Task: estimate the r2SCAN result for a Ga atom (bonded to 5 O; to 6 O without the defect; 3.97 Å from the defect) at an O vacancy (charge +2; the missing O was bonded to 3 In and 1 Ga; nearest metals In at 2.4 Å, In at 2.4 Å, In at 2.5 Å, Ga at 2.6 Å and Ga at 2.6 Å) in amorphous oxide with a metal composition of In:Ga:Zn = 2:3:1 (remark: such values missed their lab check; a learned potential made the glass; includes a lasting rearrangement of the glass).
Answer: ⁷¹Ga QCC (C_Q) 13.5 MHz and quadrupole asymmetry parameter η 0.59

Q: What does PBEsol give for the band of the antisymmetric Hf-O stretch of OH bonded to two Hf (mixed with the bend of OH bonded to two Hf; the higher in wavenumber of 2 such; one mode per cell) at the reacting site before the step O-HfCl3* + H2O → O-HfCl2(OH)* + HCl (earlier: HfCl4 binds at O-H and loses Cl as HCl) on a-HfO₂ with 6.7 surface OH sites per nm² (supercell cross-section 1.2 nm²) (remark: not checked against measurements; one small patch, and a learned potential made the glass; less sure, as it couples to atoms that were held; rough, from few k-points)?
A: The total in-plane IR intensity per cell (both components added) is 400 km/mol.

Task: estimate the r2SCAN result for an O atom (bonded to 1 In and 3 Zn; 3.08 Å from the defect) at an O vacancy (charge +2; the missing O was bonded to 4 Zn; nearest metals Zn at 2.0 Å, Zn at 2.4 Å, Zn at 2.8 Å, Zn at 2.8 Å and Zn at 3.1 Å) in amorphous ternary oxide containing indium and zinc in a mole ratio of 1 to 2 (remark: such values missed their lab check; a learned potential made the glass; includes a lasting rearrangement of the glass).
Answer: NQCC C_Q for ¹⁷O -2.41 MHz and quadrupole asymmetry parameter η 0.70

Q: What does r²SCAN with half a core hole give for an O atom (neighbours Ga at 1.86 Å (which has 4 O), Zn at 1.97 Å (4 O), Zn at 2.01 Å (4 O), Zn at 2.34 Å (4 O); 1.54 Å from the defect) at an O vacancy (charge +2; the missing O was bonded to 2 Ga and 2 Zn; nearest metals Zn at 1.6 Å, Zn at 2.1 Å, Ga at 2.4 Å, Ga at 2.9 Å and Zn at 3.1 Å) in amorphous ternary oxide containing gallium and zinc in a mole ratio of 1 to 2 (broadening width 1 eV, energies corrected to reproduce the experimental peak in ZnO) (remark: not checked against measurements; a learned potential made the glass; includes a lasting rearrangement of the glass)?
A: The maximum cross-section σ_max of the 1st of 3 O K-edge absorption peaks is 1.32 Mb, the σ_abs at O K-edge peak 2 of 3 is 0.99 Mb and the maximum cross-section of the 3rd of 3 peaks in the O K-edge absorption spectrum is 0.65 Mb.

Q: What does rev-vdW-DF2//r²SCAN+rVV10 give for the reaction Mg* + 2 F* + Hacnac(g) → Mg vacancy + MgF(acnac)(g) + HF(g) (acnac = 4-iminopent-2-en-2-olate) at a top Mg atom (originally bonded to 5 F) on MgF₂ (110) (1.58 nm^2 surface supercell) (remark: r2SCAN+rVV10 missed its lab check on which materials etch)?
A: The net reaction energy per atom removed is 4.89 eV.

Task: estimate the dielectric-dependent r²SCAN hybrid on r²SCAN geometries result for B interstitial at the C-core 30° basal Shockley partial dislocation in SiC (P6₃mc) (4H polytype, Burgers vector 1/3⟨1-100⟩, line along ⟨11-20⟩, glide plane (0001), core structure: glide set, with its core atoms paired along the line, one defect per 12.3 Å of line) (remark: the same calculation in r2SCAN missed its lab check in Si).
Answer: dislocation binding energy of the defect with charge +1, positive if attractive 5.40 eV

Task: estimate the PBEsol on rescaled r²SCAN geometries result for a free-standing 0.92 nm diameter [110] nanowire of Pt2Si (I4/mmm) (24 atoms per repeat, as Pt16Si8, 300 K, current along the wire) (remark: not checked against measurements; very sensitive to the Fermi level).
Answer: conductance in the ballistic limit 1.34 G₀, ballistic conductance per unit cross-sectional area 0.157 ×10¹⁵ S/m², ballistic conductance per unit area relative to bulk 0.290 and conductivity relative to bulk at the same constant relaxation time 0.0889

Q: What does PBEsol give for the band of the Si-Cl stretch of Cl bonded to Si (mixed with the motion of the slab's own bonds; one mode per cell) at the reacting site after the step GaCl3(g) → GaCl2* + Cl* (at two bonded surface atoms (bare Si and bare Si)) on otherwise H-saturated Si(110) surface (supercell cross-section 1.3 nm²) (remark: the product may have lower forms)?
A: The vibrational frequency in the harmonic approximation is 504 cm^-1.